{"formula": "the gas-phase reaction Li(OiPr) → Li(OH) + propene", "xc": "PBE0-D3(BJ)", "magnitude of the transition state's imaginary frequency [cm-1]": 1262, "C-H distance in the transition state (breaking bond) [Å]": 1.601, "O-C distance in the transition state (breaking bond) [Å]": 1.497, "O-H distance in the transition state (forming bond) [Å]": 1.120}
{"formula": "gas-phase reaction Fe(Me-amd)3 + H2O → Fe(OH)(Me-amd)2 + HMe-amd", "case": "Me-amd: N,N'-dimethylacetamidinato", "xc": "PBE0-D3(BJ)", "remark": "a ground state's spin is unsure", "magnitude of the transition state's imaginary frequency [cm-1]": 79, "O-H distance in the transition state (breaking bond) [Å]": 0.997, "Fe-N distance in the transition state (breaking bond) [Å]": 3.058, "N-H distance in the transition state (forming bond) [Å]": 1.702, "Fe-O distance in the transition state (forming bond) [Å]": 2.911}
{"formula": "the gas-phase reaction InEt → InH + C2H4", "xc": "PBE0-D3(BJ)", "magnitude of the transition state's imaginary frequency [cm-1]": 712, "C-H distance in the transition state (breaking bond) [Å]": 1.809, "In-C distance in the transition state (breaking bond) [Å]": 2.499, "In-H distance in the transition state (forming bond) [Å]": 1.908}
{"formula": "gas-phase reaction SiBr3CH3 → SiBr2CH2 + HBr", "xc": "PBE0-D3(BJ)", "magnitude of the transition state's imaginary frequency [cm-1]": 717, "C-H distance in the transition state (breaking bond) [Å]": 1.421, "Si-Br distance in the transition state (breaking bond) [Å]": 3.565, "Br-H distance in the transition state (forming bond) [Å]": 1.687}